DFT results

| compound | symmetry | system | method | surface energy [J/m2] |
|---|---|---|---|---|
| MgZnSi2As4 | I-4 | (100) surface | r2SCAN+rVV10 | 0.98 |